DFT results

Compound, Symmetry, Functional, Calculated band gap [eV]
TiIrAl4, Cmmm, HISS+SOC, 0.00